{"compound": "Y₂Co₃Ge", "space_group": "R3̄m, No. 166", "system": "neutral C interstitial defect, supercell of 24 atoms", "method": "DFT (r2SCAN)", "DOS spin polarization near E_F [%]": -23.07, "net spin magnetisation per cell [Bohr magnetons]": 10.13, "maximum spin magnetic moment on a single atom [Bohr magnetons]": 1.531}